PET-OMAD-S (machine-learned potential) gives rhombohedral Ga3Al2N4Sb (R3m, no. 160) an elastic constant C11 of 240.7 GPa, an elastic constant C12 of 101.6 GPa, an elastic constant C13 of 29.93 GPa, an elastic constant C33 of 142.7 GPa and an elastic constant C44 of -33.67 GPa.
MACE-MPA-0 (machine-learned potential) gives tetragonal NiRhAl2 (I-4m2, no. 119) an elastic constant C11 of 189.1 GPa, an elastic constant C12 of 226.5 GPa, an elastic constant C13 of 119.3 GPa, an elastic constant C33 of 264.1 GPa and an elastic constant C44 of 55.75 GPa.
MACE-MPA-0 (machine-learned potential) predicts that rhombohedral Pb2ZnSnTe4 (R-3m, no. 166) has an elastic constant C11 of 40.22 GPa, an elastic constant C12 of 46.74 GPa, an elastic constant C13 of 32.15 GPa, an elastic constant C33 of 62.86 GPa and an elastic constant C44 of 13.06 GPa.
AM05 predicts that rhombohedral LiAlS2 (R-3m, no. 166) (remark: doubtful: the cell is unstable against strain in DFT) has an elastic constant C11 of 110.1 GPa, an elastic constant C12 of 29.20 GPa, an elastic constant C13 of 18.94 GPa, an elastic constant C33 of 186.1 GPa and an elastic constant C44 of -16.95 GPa.